K2AuCuS2 in C2/m by TASK → calculated minimum direct band gap 2.258 eV
Sc3In2N5 in C2/m, No. 12 by WC → calculated minimum direct band gap 1.470 eV
body-centered tetragonal zinc monoxide, under uniaxial strain of +1.6% in the [001] direction by r2SCAN → calculated minimum direct band gap 1.241 eV [experiment: unstrained ZnO (P63mc): band gap 3.2 eV (300 K)]
BeCd2S2Se in Imm2, No. 44 by HSE06 → calculated minimum direct band gap 2.291 eV
RbSrIrH6 in F-43m, No. 216, in the CsSrIrH6 lattice by HSE12 → calculated minimum direct band gap 4.789 eV
ScAgTe2 in P-421m, No. 113 by evGW@r²SCAN → calculated minimum direct band gap 1.644 eV
BaLa2SnO6 in R3, +1.5% uniaxial strain along [0001] by TASK → calculated minimum direct band gap 5.247 eV
Cd2Sn2AsSb3 in C2, No. 5, under uniaxial strain of +3% in the [100] direction by HSE06 (remark: doubtful: the gap is so narrow that the bands may be crossed or inverted) → calculated minimum direct band gap 0.119 eV